First-principles data

formula, space group, system, method, remark, surface formation energy [J/m²]
BiRuS (201) surface, P213, -, r²SCAN, -, 0.8
orthorhombic Sc2W3O12 (011) surface, -, -, r²SCAN, perhaps lowered by a distortion, 0.6
AgHgTeI, Pmma, (012) surface, r2SCAN+rVV10, -, 0.3
Sr5Cu6O8 (100) surface, Im-3m, -, r²SCAN, -, 0.7
ScPtAs (331) surface, F-43m, -, r²SCAN, -, 1.5
sinoite (Si2ON2), -, (110) surface, r²SCAN, -, 2.0
TaSbO5, Cc, (111) surface, r²SCAN, may be polar, 1.3
SrLaCdNbO6 (101) surface, P21, -, r²SCAN, -, 1.2